First-principles data

Crystal  System  Theory  Remark  Result
NH-terminated TiN(111) (1 ML of NH on the sites of the next N layer)  surface Ti atom (bonded to 3 N, and to 2 F of the adsorbate; 1.0 Å above the adsorbate-free surface's top heavy atom) beside reacted XeF2 (split into Xe (with no bond to the surface) and 2 × F (on Ti)), θ = 1.08 nm⁻²  r2SCAN ΔSCF on r2SCAN+rVV10 geometries  its lab check passed, but had no case like this; an idealized termination; other products may be lower  titanium 2p3/2 core-electron binding energy shift (ΔCEBE) from the same level in the substrate 1.55 eV; initial-state Ti 2p3/2 chemical shift referenced to the substrate signal 0.91 eV; final-state (screening) contribution to the Ti 2p3/2 binding energy shift from the substrate line 0.64 eV
bare C54-phase TiSi2(001)  surface Ti atom (bonded to 6 Si, and to O, Cl and Mo of the adsorbate; 0.1 Å above the adsorbate-free surface's top heavy atom) beside reacted MoOCl4 (split into Cl2Mo (on Si and Ti), O (on Si and Ti) and 2 × Cl (on Ti)), θ = 0.64 nm⁻²  PBEsol ΔSCF on r2SCAN+rVV10 geometries  its lab check passed, but had no case like this; the thin slab distorts; the surface is metastable, as it has a lower form; other products may be lower  titanium 2p3/2 core-electron binding energy shift (ΔCEBE) from the same level in the substrate 0.72 eV